DFT results

Formula	Case	Theory	Remark	Result
silver–lanthanum neutral-atom pair in isolation	lowest-energy state found, ratio of the interatomic potential to the unscreened nuclear repulsion	scalar-relativistic r2SCAN	not checked against measurements; r2SCAN's free La atom has a configuration that isn't the lowest in CCSD(T)	Coulomb screening function at an internuclear distance of 1.8 Å 0.000341; Coulomb screening function at an internuclear distance of 2 Å 0.000122; Coulomb screening function at an internuclear distance of 2.2 Å 1.67e-06; Coulomb screening function at an internuclear distance of 2.4 Å -7.15e-05
ABC-type thermal ALD of Ir on Ir(111) (A = Ir(EtCp)(CO)2, B = O2, C = CH3OH)	doses: 10 Pa for 2 s then 100 Pa for 10 s then 100 Pa for 10 s, with 5 s purges	a mean-field microkinetic model on r2SCAN+rVV10//rev-vdW-DF2 (worse than guessing on published processes)	this model missed its lab check; the precursor already loosens a ligand as it lands; the model has no sink for the precursor's carbon, so any that stays limits growth; self-limited growth; may be a numerical spike; growth that counts as self-limited may still rise with the dose	net Ir deposition per ALD cycle at 400 °C 6.0 atoms/nm²
hydrogenated amorphous silicon carbon nitride (SiCN:H) with 39 at.% H (model composition Si36N22C28H54)	reaction Si-N + H2S → Si-SH + H-N of one molecule with one Si-N bond, one reaction site selected for a low transition state, bond length 1.71 Å, 4 N on the attacked Si, 1 H and 2 Si on the leaving N, angles to that bond at N of 112° and 127°	PBE0-D3(BJ) on r2SCAN+rVV10 geometries	the glass is a bond-switching model	calculated zone-centre energy gap of the cell prior to the molecule's arrival 5.46 eV; calculated Eg (supercell, Γ, pre-reaction complex) 5.50 eV
TiCl4 adsorbed on fluorinated bixbyite In2O3(111), with 10.1 F per nm²	coverage 0.56 per nm², intact	r2SCAN+rVV10	distant slab atoms move, so it may depend on the cell's size; one of several forms of this termination; at best metastable, as a reacted form is lower in r2SCAN+rVV10; a bond of the surface opens	shortest bond from adsorbate Cl to surface In 2.51 Å; shortest bond from adsorbate Ti to surface F 1.84 Å; largest change in Ti–Cl bond distance upon adsorption 0.321 Å
gas-phase dissociative ionization e⁻ + PH2(SMe) → PH2⁺ + SMe + 2 e⁻	-	B2GP-PLYP-D3(BJ)//ωB97X-D3(BJ)	not checked against measurements	0 K thermochemical threshold energy 12.43 eV
breakdown of CH3CH(CH3)NCCHNC(CH3)CH3 already adsorbed on Co/Si-terminated CoSi(100) into CH3CH(CH3)NCCH* and CH3C(CH3)N*	-	RPBE//rev-vdW-DF2	not checked against measurements	ΔrE for separately adsorbed species -0.61 eV
α-cristobalite SiO2(101) with 4.9 single silanols per nm²	band of the O-H stretch of weakly hydrogen-bonded OH bonded to Si (the higher in wavenumber of 2 such; 4 modes per cell) at the reacting site after the step O-H* + MoOCl4 → O-MoOCl3* + HCl, 1.6 nm² cell	DFT (PBEsol)	not checked against measurements; the product may have lower forms	infrared band strength per cell for out-of-plane polarisation 150 km/mol
amorphous Si3N4 with 4.3 NH2 and 4.3 NH per nm²	reaction [C4H6O2]H* + RuO4 → [C4H6O2]ORuO2(OH)* at a full inhibitor layer of butanoic acid (bound by nPrCOOH + NH2* → C4H7O2* + NH3; 4.3 per nm²), less one molecule per cell,, 1.16 nm² cell	rev-vdW-DF2//r2SCAN+rVV10	not checked against measurements; its edge-sharing tetrahedra may be unusually reactive; one patch of a glass that a learned potential made; the slab has a lower form	transition-state energy relative to the separated reactants 0.68 eV; activation barrier from the adsorbed state 1.07 eV; ΔEr for forming the adsorbed products from the non-interacting reactants -0.73 eV
H2O2 oxidation of the Ge–Ge linkage of GeH2F-GeH3 (a molecular model of germanium) in water	microsolvated by 3 additional H2O, c(etchant) = 1 mol/L, oxidation in multiple steps	LC-ωPBE-D3(BJ)/SMD//B3LYP-D4	this method missed its lab check; ωB97M-V's barriers for Ge and SiGe are far above those from measured etch rates	Gibbs energy of activation at 25 °C taken as the largest increase from the reactants or any preceding minimum 152.5 kJ/mol; log10 of the per-bond transition state theory rate in s⁻¹ at 25 °C in 1 M etchant -13.9
amorphous In-Ga-Zn oxide (In:Ga:Zn = 4:2:3)	Ga atom (bonded to 4 O; 3.96 Å from the defect) at interstitial H (charge +1; as a hydroxyl; nearest metals Zn at 2.5 Å, Zn at 2.7 Å, Zn at 2.8 Å, In at 2.9 Å and Ga at 3.6 Å)	HSE06 on r2SCAN geometries	such values missed their lab check; a learned potential made the glass	quadrupole interaction constant C_Q of the ⁷¹Ga nucleus -20.4 MHz
polar o-phase of ZrO2 (Pca2₁)	(001) film, equibiaxial strain 0%, single domain, long axis labelled 1, polarization axis labelled 3 with its sense taken from the fluorite parent	r2SCAN+rVV10	not checked against measurements	piezoelectric constant e33 -1.66 C m⁻²; piezoelectric constant e31 -1.67 C m⁻²; piezoelectric constant e32 -1.91 C m⁻²; piezoelectric constant e15 -0.26 C m⁻²; piezoelectric constant e24 0.73 C m⁻²
model of the native oxide film on cobalt, wurtzite CoO(0001) with bridging OH at a surface density of 5.7 nm⁻²	reaction [C2H3O2]* + MoO2Cl2 → Cl* + [C2H3O2]MoO2Cl* at a full inhibitor layer of acetic acid (bound by AcOH + OH* → C2H3O2* + H2O; 5.7 per nm²), cell footprint 1.40 nm²	HSE06-D3(BJ)//r2SCAN+rVV10	not checked against measurements; from a constrained structure, not a true saddle	transition-state energy relative to the separated reactants -0.58 eV